Calculated properties

## aqueous cleavage of the Si-C bond of SiF3-CH=CH2 (a cluster model of a low-k film, as made or after a plasma) by acid hydrolysis with H3O⁺, microsolvated by 3 extra waters, 1 mol/L etchant, associative route
ωB97M-V/C-PCM//B3LYP-D4 results
remark: this method missed its lab check; no saddle was found, so a constrained structure stands in for it; in ωB97M-V/SMD it lies below a neighboring minimum, so is no barrier from that side; probably too high, as the hydronium must stay beside the bond
Gibbs free energy of the first transition state (Si-O bond formation) relative to the separated reactants at 25 °C: 68.7 kJ/mol

## tetragonal SrTiO3 (I4/mcm), Os on Ti's site, charge +3, spin 1/2, about C1 symmetry, nucleus: Ti with 6 O at 1.86 to 2.11 Å, 4.0 Å from the atom with the most spin, mean of 2 alike
r2SCAN on HSE06 geometries results
remark: some of the distortion may be the host's own
atomic spin population (Voronoi partitioning): 0.002 electrons

## CH3OH(ads) → CH3(ads) + OH(ads) on Cl-covered Ir(111), initial Cl coverage 7.8 atoms nm⁻², 1.03 nm² surface supercell
rev-vdW-DF2 results
remark: this method missed its lab check on clean surfaces' barriers; the search may have missed a lower arrangement of the layer; a lower path, on which other bonds change too, may exist
transition-state energy relative to the gas-phase reactant: 2.05 eV
transition-state destabilisation relative to the clean surface, both energies referenced to the gas (positive = less stable): 0.60 eV

## a-In-Ga-O (cation ratio In:Ga = 1:5), In atom (bonded to 5 O; to 6 O without the defect; 3.62 Å from the defect) at an O vacancy holding one H (charge -1; as H on metal; the missing O was bonded to 1 In and 2 Ga; nearest metals Ga at 1.3 Å, Ga at 2.0 Å, In at 2.2 Å, Ga at 3.5 Å and Ga at 3.6 Å)
HSE06 on r2SCAN geometries results
remark: such values missed their lab check, which had only other elements; a learned potential made the glass; metals trap two of the electrons, and in HSE06 such forms are almost never as stable as charge +1
C_Q (e²qQ/h) of ¹¹⁵In: -237 MHz